Calculated properties

## NiSi2 (Fm-3m), unsupported nanowire of diameter 1.21 nm with its axis along [100], made, 48 atoms per repeat, as Ni16Si32
PBEsol on rescaled r²SCAN geometries results
remark: not checked against measurements
formation energy per atom relative to the parent bulk crystal at 0 K: 0.432 eV/atom
effective surface energy γ_eff at 0 K (excess energy per nominal area): 1.61 J m⁻²

## Ru (P6_3/mmc), freestanding 1.49 nm thick membrane with (0001) surface orientation, made, 7 atomic layers
PBEsol on rescaled r²SCAN geometries results
remark: not checked against measurements
formation energy per atom relative to the parent bulk crystal at 0 K: 0.339 eV/atom
effective surface energy γ_eff at 0 K (excess energy per nominal area): 3.02 J m⁻²

## TiN (Fm-3m), freestanding 0.42 nm thick membrane with (100) surface orientation, made, 2 atomic layers
r2SCAN results
remark: not checked against measurements
formation energy per atom relative to the parent bulk crystal at 0 K: 0.433 eV/atom
effective surface energy γ_eff at 0 K (excess energy per nominal area): 1.55 J m⁻²

## WC (P-6m2), freestanding 0.51 nm thick membrane with (10-10) surface orientation, made, 4 atomic layers, unlike faces with the top one C-terminated
RPBE on rescaled r²SCAN geometries results
remark: not checked against measurements
formation energy per atom relative to the parent bulk crystal at 0 K: 0.905 eV/atom
effective surface energy γ_eff at 0 K (excess energy per nominal area): 3.46 J m⁻²